First-principles data

Compound	Symmetry	Method	Calculated bandgap energy [eV]
ordered Zr<sub>0.5</sub>Hf<sub>0.5</sub>Se<sub>2</sub>	P2/m, No. 10	hybrid DFT (HSE06)	1.03